r²SCAN gives RbO3 (rubidium ozonide) [I4/mcm, tetragonal] an average volume per atom of 18.8 A^3/atom.